DFT results

Compound, Space group, System, Method, Remark, Result
gas-phase dissociative electron attachment e⁻ + As(OEt)2 → As(OEt) + OEt⁻, -, -, CCSD(T)//ωB97X-D3(BJ), not checked against measurements, thermochemical onset at 0 K 1.41 eV
silicon-I, -, "Zr_i center, charge 0, spin 1, about C3v symmetry, nucleus: Si with 4 Si at 2.31 to 2.35 Å, 4.84 Å from the atom with the most spin, mean of 3 alike", hybrid DFT (HSE06), the ground state is unsure; not fully relaxed; the isotropic part lacks core polarization, isotropic ²⁹Si hyperfine parameter A_iso -14.9 MHz; ²⁹Si anisotropic hyperfine parameter b (with A∥ = a + 2b) -0.54 MHz
rhombohedral aluminium fluoride, -, Na_i center, DFT (r2SCAN), a lower state may be missing, unpaired-electron count n_unp at a net charge of +1 0.0; unpaired-electron count n_unp at a net charge of 0 1
gaseous Zr(OiPr)2, -, name: diisopropoxozirconium, ωB97M-V//ωB97X-D3(BJ), not checked against measurements; a ground state's spin is unsure; spin-contaminated, IE_v 5.77 eV; adiabatic ionization potential 5.59 eV; vertical electron affinity (VEA) 0.22 eV; adiabatic electron affinity 0.65 eV
the reaction Ru(cymene)(chd)* + O* → Ru(cyclo[C(C(CH3)2)CHCHC(CH3)CHCH])(chd)* + OH* on Ru(0001), -, "chd: 1,3-cyclohexadiene, cymene: p-cymene", harmonic transition-state theory on RPBE//rev-vdW-DF2, -, log10 of the forward reaction rate per site in s⁻¹ at unit coverages and 200 °C -3.0; log10 of the forward reaction rate per site in s⁻¹ at unit coverages and 300 °C -0.2; log10 of the forward reaction rate per site in s⁻¹ at unit coverages and 400 °C 1.8
the gas-phase dissociation FeCpCl(CO)2 → FeCp(CO)2 + Cl, -, -, r2SCAN-D4//ωB97X-D3(BJ), not checked against measurements, BDE at 0 K 2.98 eV
"SiO2 (amorphous, 4.1 surface OH per nm²)", -, "surface O atom (bonded to Si, and to Si of the adsorbate; 0.4 Å below the adsorbate-free surface's top heavy atom) beside the adsorbed product of the step O-H* + Si(OEt)4 → O-Si(OEt)3* + EtOH, adsorbate coverage of 0.69 per nm²", PBEsol ΔSCF on r2SCAN+rVV10 geometries, "its lab check passed, but had no case like this; one small patch, and a learned potential made the glass; the surface is metastable, as it has a lower form; the product may have lower forms", O 1s core-electron binding energy (CEBE) from the adsorbate-free substrate's vacuum level on a scale anchored to one measured line 537.92 eV; O 1s binding energy shift relative to the substrate peak -0.24 eV
alpha-Si3N4, P31c, "Fe on Si's site, on the 6c site with 4 N neighbours at a mean 1.74 Å", DFT (r2SCAN), -, "shortest Fe–N separation, defect charge -2 1.93 Å; Δr(Fe) from the lattice site, q = -2 0.08 Å"
gaseous HfH2Cl2, -, name: dichlorodihydridohafnium, ωB97M-V//ωB97X-D3(BJ), -, H 1s contribution to the hole orbital after ionisation without geometry relaxation 65 %; Hf 5d contribution to the hole orbital after ionisation without geometry relaxation 26 %; contribution from outside the free atoms' occupied shells to the orbital emptied by vertical ionisation 5 %; √⟨r²⟩ of the orbital emptied upon vertical ionization 1.7 Å
"atomic N adsorbed on θ-TaN(0001), with a full layer of NH in the places of the next N", -, 1.12 adsorbates per nm², RPBE, an idealized termination; a bond of the surface opens, shortest bond from adsorbate N to surface Ta 2.11 Å
CdTe, F-43m, "in tension along [100], other stresses relaxed", DFT (r2SCAN), on a k-mesh that may miss the band edges; past the first instability in r2SCAN, computed energy gap Eg at tensile strain ε = 32.5% 0.00 eV; computed energy gap Eg at tensile strain ε = 35% 0.00 eV; computed energy gap Eg at tensile strain ε = 37.5% 0.00 eV; computed energy gap Eg at tensile strain ε = 40% 0.00 eV; computed energy gap Eg at tensile strain ε = 42.5% 0.00 eV; computed energy gap Eg at tensile strain ε = 45% 0.00 eV
elementary step SiIN(C(CH3)(NCH3))(CH3)* → SiN(C(CH3)(NCH3))(CH3)* + I* on NiSi(111) with mixed Ni/Si termination, -, -, optB88-vdW//rev-vdW-DF2, not checked against measurements, "energy change of the surface reaction, each species adsorbed on its own -0.86 eV"
wurtzite Ga0.75Sc0.25N with La on 12.5% of the cation sites, -, "stress-free, one quasi-random Ga30Sc12La6N48 cell, single domain", r2SCAN+rVV10, not checked against measurements, C11 223 GPa; C12 130 GPa; C13 110 GPa; C33 208 GPa; C44 63 GPa
Ga2O3 with an amorphous structure, -, "O atom (bonded to 3 Ga; 3.12 Å from the defect) at an O vacancy (charge +2; the missing O was bonded to 3 Ga; nearest metals Ga at 2.1 Å, Ga at 2.4 Å, Ga at 3.0 Å, Ga at 3.2 Å and Ga at 3.5 Å)", DFT (r2SCAN), such values missed their lab check; a learned potential made the glass; the structure isn't a minimum in HSE06; includes a lasting rearrangement of the glass, electric quadrupole coupling constant C_Q of the O-17 nucleus 4.92 MHz; EFG asymmetry parameter η 0.68
Si in place of one Ni atom 0.2 Å below the Al/Ni-terminated NiAl(110) surface, -, -, rev-vdW-DF2, -, height of Si relative to the top atomic plane of the clean surface 0.24 Å; deviation of the silicon atom from the regular lattice position 0.44 Å; nearest-neighbor Si–Al distance 2.59 Å; nearest-neighbor Si–Ni distance 2.75 Å; net charge on silicon (Bader partitioning) -1.26 e; maximum displacement of the host atoms 0.15 Å
amorphous InGaZnO4 with one O atom replaced by N, -, "charge -1, as a nitride ion, with N bonded to Ga at 1.88 Å, Zn at 2.02 Å, Zn at 2.03 Å, In at 2.13 Å", DFT (r2SCAN), a learned potential made the glass, highest harmonic vibrational frequency of the defect atoms (host fixed) 652 cm-1; net Bader charge of that nitrogen atom -1.57 e